DFT results

AM05 run on BiGaO3 (P-1), neutral O(i) defect, cell size N_atoms = 30 (remark: doubtful) finished: calculated max. energy gap near EF = 1.641 eV